Calculated properties

bare α-Al2O3 (0001) substrate, surface Al atom (bonded to 5 O; 1.6 Å below the adsorbate-free surface's top heavy atom) beside reacted MoF6 (split into F4Mo (on Al and O) and 2 × F (on Al)), 0.73 nm⁻² coverage; r²SCAN ΔSCF on r²SCAN+rVV10 geometries (remark: its lab check passed, but had no case like this; other products may be lower); XPS chemical shift of Al 2p3/2 from the substrate component 0.78 eV; Al 2p3/2 core-level shift excluding final-state screening, relative to the same line of the substrate 0.70 eV; Al 2p3/2 final-state shift vs. the substrate line 0.08 eV